SnCSi6 in R3m, rhombohedral; PET-OMat-S (machine-learned potential); mean atomic volume: 19.0 Å³ per atom
marcasite-type FeP2 in Pnnm, (010) surface, 11.2 Å film; DFT-PBE (remark: doubtful: it includes the strain energy of another functional's geometry); γ_surf: 1.74 J m-2
ZrHf2S3Se3 in P3m1, trigonal, Cl atom occupying a S lattice site (Cl_{S}) (site 3 of 3), 1 in 12; DFT (LDA) (remark: doubtful: it includes the strain energy of another functional's geometry); substitutional energy: -0.26 eV
rocksalt calcium selenide(110) surface, 6.3 Å film; DFT (LDA); E_vac − E_VBM: 4.13 eV
orthorhombic tridymite (silica) in C2221, orthorhombic, (110) surface plane, 13.2 Å film; DFT-PBEsol (remark: doubtful: it includes the strain energy of another functional's geometry); γ_surf: 1.87 J m-2; vs experiment: SiO2 (amorphous): mean surface energy = 0.27 J/m² (surface enthalpy)
NbWS4 in Cm, sheet, 2 layers; DFT (LDA); work function: 6.23 eV
Ga3AsSb2 in Cm, neutral H interstitial, 30-atom cell; WC; computed highest occupied to lowest unoccupied eigenvalue gap: 0.000 eV
ordered Sn0.1Ge0.9 in Cm, monoclinic, neutral O interstitial defect (O_{i}), 30-atom cell, Sn-rich; DFT (LDA) (remark: doubtful: it includes the strain energy of another functional's geometry); formation enthalpy: -1.98 eV
In4Ga3BAl2Sb10 in C2, monoclinic; DFT (r2SCAN); effective mass of electrons: 0.03 m_e
ZrSnS2Se2 in Pm, sheet, 2 layers; optB88-vdW; density of states N(E) averaged over approximately EF ± 0.2 eV: 0.178 states/eV per atom
ordered Ge0.25Si0.75(11-20) surface in P3m1, trigonal, 5.8 Å film, hydrogen-capped; DFT-PBEsol; E_surf with the bulk solid and H2 molecules as reference states: 0.219 J m-2
ordered GaTe0.5Se0.5 in P3m1, trigonal; DFT (LDA) (remark: doubtful: it includes the strain energy of another functional's geometry); E_f: -0.41 eV atom⁻¹
NbTaO5(010) surface in Cm, monoclinic, 7.7 Å film; DFT-PBE; electron affinity (EA): 4.01 eV
VHfS4 in P2/m, monoclinic; PBE+D3(BJ); net magnetic moment μ: 0.17 μB/atom
La2Si3O9 in P63/m, hexagonal; PBE+D3 (remark: doubtful: it includes the strain energy of another functional's geometry); E_f: -3.02 eV atom⁻¹
Y4C4IBr3, nanosheet; PET-MAD-S 1.6 (machine-learned potential); enthalpy of mixing from the two-dimensional end members YCI and YCBr of the same structure type: 1.105 meV atom⁻¹